First-principles data

HSE06-D3(BJ)//r2SCAN+rVV10 gives the reaction O-H* + Si3H8 → O-SiH2(SiH3)* + SiH4 (first ligand exchange) on α-cristobalite SiO2(101) slab with 4.9 single Si–OH groups per square nanometer of surface (cell area 1.63 nm²) (remark: not checked against measurements) an adsorption energy prior to reaction (negative values indicate binding) of -0.60 eV, a reaction energy with reactants and products at infinite separation of -0.96 eV, a ΔE_rxn (separated reactants → separated products, best site found) of -1.01 eV, a ΔE_rxn from separated reactants to products still adsorbed on the surface of -1.25 eV and an E_des of the gas-phase product of 0.29 eV.